Computed values

Task: estimate the DFT (r2SCAN) result for an O atom (bonded to 1 Ga and 3 Zn; 3.25 Å from the defect) at an O vacancy (charge 0; the missing O was bonded to 1 In, 1 Ga and 2 Zn; nearest metals In at 1.6 Å, Zn at 1.8 Å, Ga at 2.3 Å, Zn at 2.8 Å and Ga at 3.4 Å) in amorphous InGaZnO4 (cooled at 270 K/ps) (remark: such values missed their lab check; a learned potential made the glass).
Answer: C_Q(¹⁷O) -3.46 MHz and EFG tensor asymmetry 0.45

Q: What does HSE06 on r2SCAN geometries give for an O atom (bonded to 2 In and 1 Ga; 2.79 Å from the defect) at interstitial H (charge -1; as H on metal; nearest metals Ga at 1.6 Å, Ga at 2.4 Å, Ga at 2.7 Å, Ga at 2.8 Å and Zn at 3.4 Å) in In-Ga-Zn oxide (amorphous, 1:2:1 metal atomic ratio) (remark: such values missed their lab check; a learned potential made the glass; usually not the lowest form at this charge)?
A: The C_Q(¹⁷O) is 5.86 MHz.